{"compound": "cubic Li8SeS3", "space_group": "No. 221", "method": "DFT (PBE)", "electron band mass [mₑ]": 0.40}
{"compound": "hexagonal BN", "space_group": "No. 187", "system": "isolated sheet, 4-layer stack", "method": "non-SCC DFTB+LJ (tight binding)", "electron band mass [mₑ]": 0.54}
{"compound": "epsilon-InSe", "space_group": "P-6m2", "system": "sheet, 3 layers", "method": "PBE+D3(BJ)", "electron band mass [mₑ]": 0.14}
{"compound": "monoclinic Sc3Ga2N5", "space_group": "No. 12", "method": "DFT-LDA", "electron band mass [mₑ]": 0.46}
{"compound": "ZrSe2", "system": "isolated sheet", "method": "DFT (PBE)", "electron band mass [mₑ]": 0.37}
{"compound": "tetragonal SrPbHfTiO6", "space_group": "No. 82", "method": "DFT-LDA", "electron band mass [mₑ]": 0.78}
{"compound": "HfZrTiS6", "space_group": "R3", "system": "sheet, 2 layers", "method": "PBE+D3(BJ)", "electron band mass [mₑ]": 0.52}
{"compound": "Cs3RbLi2In2Cl12", "space_group": "R3m", "method": "DFT (PBEsol)", "electron band mass [mₑ]": 0.72}
{"compound": "Mg2Hg2ZnTe5", "space_group": "Cm", "method": "WC", "electron band mass [mₑ]": 0.07}
{"compound": "rhombohedral Sc2GaAlO6", "space_group": "No. 146", "method": "PW91", "electron band mass [mₑ]": 0.61}
{"compound": "trigonal Ga2TeSe", "space_group": "No. 156", "method": "DFT-LDA", "remark": "doubtful: the gap is so narrow that the bands may be inverted", "electron band mass [mₑ]": 0.08}
{"compound": "α-GeSe", "space_group": "No. 62", "system": "isolated sheet, 3-layer stack", "method": "rev-vdW-DF2", "remark": "doubtful", "electron band mass [mₑ]": 2.14}